First-principles data

compound, system, functional, remark, result
shorted metal-ferroelectric-metal structure of Pca2_1 Hf0.5Zr0.5O2(001) with Pd(111) as top and bottom electrodes, "film thickness 8 cation planes, chemically ordered alloy, face-centered cubic palladium strained in-plane to match the film, atomically sharp interfaces, single-domain state, P measured from cubic fluorite", r²SCAN+rVV10, not checked against measurements, avg. out-of-plane polar cation–anion offset (bulk) 0.29 Å
gaseous SiCl3I, name: trichloroiodosilane, binary-encounter-Bethe (BEB) theory on Hartree-Fock orbitals with an ωB97M-V threshold, not checked against measurements, total electron impact ionisation cross-section at 12 eV 0.736 Å²; total electron impact ionisation cross-section at 15 eV 2.61 Å²; total electron impact ionisation cross-section at 20 eV 6.71 Å²; total electron impact ionisation cross-section at 30 eV 12.0 Å²; total electron impact ionisation cross-section at 50 eV 15.8 Å²; total electron impact ionisation cross-section at 70 eV 16.3 Å²
a-In–Ga–Zn–O with cation ratio In:Ga:Zn = 2:2:1, "O atom (bonded to 3 Ga; 2.76 Å from the defect) at interstitial H (charge -1; as H on metal; nearest metals In at 1.7 Å, Ga at 2.5 Å, Ga at 2.6 Å, Ga at 3.3 Å and Ga at 3.3 Å)", HSE06 on r²SCAN geometries, such values missed their lab check; a learned potential made the glass; the structure isn't a minimum in HSE06; usually not the lowest form at this charge, NQCC C_Q for ¹⁷O 5.54 MHz
HfF4(100) + 1 HfF4 unit, "reaction Hf* + 4 F* + pyridine(g) → HfF4(py)(g) (py = pyridine) at the added Hf atom (originally bonded to 6 F), periodic surface cell, 1.52 nm² in area", ωB97M-V//r²SCAN+rVV10, not checked against measurements, ΔE_overall per atom removed 0.98 eV
a-In–Ga–Zn–O with cation ratio In:Ga:Zn = 3:1:2, "O atom (bonded to 2 In, 1 Ga and 1 Zn; 3.10 Å from the defect) at an O vacancy (charge +2; the missing O was bonded to 1 In and 2 Zn; nearest metals Zn at 2.2 Å, In at 2.6 Å, Zn at 2.9 Å, Zn at 3.2 Å and In at 3.2 Å)", HSE06 on r²SCAN geometries, such values missed their lab check; a learned potential made the glass, NQCC C_Q for ¹⁷O -1.89 MHz
a-SiO2 (4.1 OH/nm²), "reaction [C2H3O2]* + MoOF4 → F* + [C2H3O2]MoOF3 at a full inhibitor layer of acetic acid (bound by AcOH + OH* → C2H3O2* + H2O; 3.4 per nm²), less one molecule per cell,, 1.45 nm² of surface per supercell", HSE06-D3(BJ)//r²SCAN+rVV10, not checked against measurements; one patch of a glass that a learned potential made; the slab has a lower form, "reaction energy with the products still adsorbed, referenced to the separated reactants -0.94 eV; reaction energy from the separated reactants to the separated products -0.15 eV"
bare TiN(100), "reaction MoCl5 → MoCl4* + Cl* at a full inhibitor layer of aniline (bound by aniline → C6H6N* + ½ H2; 4.5 per nm²), less one molecule per cell,, 1.78 nm² cell", rev-vdW-DF2//r²SCAN+rVV10, "not checked against measurements; from a constrained structure, not a true saddle; the top may be a constrained point on the way into the layer", "transition-state energy relative to the separated reactants -0.85 eV; shift of the transition-state energy by the inhibitor, inhibited less uninhibited surface, each at its best site 3.98 eV"
hydrogenated amorphous silicon carbide (SiC:H) with 42% H (modelled as Si40C44H60), "one Cl2 molecule, at one cell's lowest site, centred 2.26 Å from the nearest atom of the undisturbed glass, closest contact Cl to H 2.22 Å", rev-vdW-DF2 on r²SCAN+rVV10 geometries, "not checked against measurements; the glass is a bond-switching model; for the intact gas, which may also react with the glass", E(host + dissolved gas) − E(host) − E(free gas) 0.42 eV